crystal  symmetry  case  theory  computed bandgap [eV]
Ruddlesden-Popper K3Zn2F7  -  +2.4% biaxial strain in the (100) plane  SCAN+rVV10  4.60
Cd3ZnSe3Te  Cm, No. 8  at 1.5 GPa  r2SCAN0  2.33
Ru4Al3Sn  Pmmm  on the lattice of Ru4Al3Ge  LAK  0.00
Co4PtNi  P6/mmm  -  HSE06  0.00
CuCdAlS3  Cm, No. 8  -  HSE06  1.93
AlInGa2N2As2  Pm, No. 6  +1.5% biaxial strain in the (001) plane  MVS  0.81
Ti3Fe2Ga3  P-62m, No. 189  -  HSE06  0.00
HgCd3S2Se2  Pmm2  -  PBEsol  0.26